First-principles data

Formula, Case, Theory, Remark, 2D density of Hf(film)···W(electrode) close contacts [per nm²], Minimum Hf(film)–W(electrode) interatomic distance d_min [Å], Mean separation of film Hf and electrode W atoms in contact across the interface [Å]
orthorhombic (Pca2_1) Hf0.5Zr0.5O2(001) ferroelectric capacitor with W(110) electrodes at zero bias, "6 cation planes thick, ordered alloy, bcc W strained to fit the film, abrupt single-domain model, polarization counted from cubic fluorite, at the interface that the polarization points away from", r²SCAN+rVV10, not checked against measurements, 15.1, 2.96, 3.52